First-principles data

ordered TiTa₀.₇₅Nb₀.₂₅Te in I4mm, No. 107 by TM => average DOS within approximately ±0.4 eV of the Fermi level 0.704 states/eV per atom
Ge3Sn5 in Fmm2 by PBEsol => average DOS within approximately ±0.4 eV of the Fermi level 0.099 states/eV per atom
La₂Co₃NiSi₄ in C222, No. 21, Zn-for-Co substitution (Zn(Co)) (site 1 of 3), 1 of 9 replaced by PBEsol => average DOS within approximately ±0.4 eV of the Fermi level 0.777 states/eV per atom, spin polarization near the Fermi level -0.24 %, largest local spin magnetic moment μ_spin 0.694 μB
Suzuki-type Li₆FeCl₈, Br-for-Cl substitution (Br(Cl)) (6-fold site), 6.25% Br substitution by PBEsol (remark: doubtful: the average over energy may be far from the value at the Fermi level itself, and can even change the other way) => average DOS within approximately ±0.4 eV of the Fermi level 0.279 states/eV per atom
CrCo4Ga3 in P4/mmm, neutral Co vacancy (8-fold site), 32-atom cell by r2SCAN+rVV10 (remark: doubtful) => average DOS within approximately ±0.4 eV of the Fermi level 0.505 states/eV per atom, spin polarization near the Fermi level 41.12 %, net spin magnetic moment per cell 16.05 μB, largest local spin magnetic moment μ_spin 1.742 μB
Zr₂CuP in Amm2, No. 38 by mTASK => average DOS within approximately ±0.4 eV of the Fermi level 0.507 states/eV per atom
WPt2 in Immm, Ag substituting for W, 1 in 9 by r2SCAN => average DOS within approximately ±0.4 eV of the Fermi level 0.550 states/eV per atom
ZrNbCN in P3m1, Pb substituting for Zr (site 3 of 3), 1 in 12 by PBEsol => average DOS within approximately ±0.4 eV of the Fermi level 0.300 states/eV per atom